Simulation summary

Al1 Na1 Te2 in I-42d by r²SCAN+rVV10 -> volume per atom 33 Å³ per atom
Ca5 Rh1 Sm2 in P2_1/m by PBEsol -> volume per atom 36 Å³ per atom